Compound	System	Method	Remark	Result
gaseous (bis(trimethylsilyl)amido)diethylindium (InEt2(hmds))	In atom (bonded to N and 2 C), single molecule in vacuum	RPBE ΔSCF on r2SCAN+rVV10 geometries	its lab check passed, but lacked some of these elements	binding-energy shift ΔE_B of the In 3d5/2 peak from In with 3 C neighbours in trimethylindium vapour -0.26 eV
GaP (gallium(III) phosphide)	Ru on the Ga site, total magnetic moment 2 μB for q = -1 and 3 μB for q = -2	r2SCAN meta-GGA	the spin is unsure; such energies were too low in their lab check	vertical emission energy for radiative electron capture at charge state -1 0.10 eV; Franck-Condon photoionization energy for electron release from charge -2 0.40 eV; vertical luminescence energy for valence-band hole capture, initial defect charge -2 1.44 eV; vertical optical transition energy for hole ionization at q = -1 1.75 eV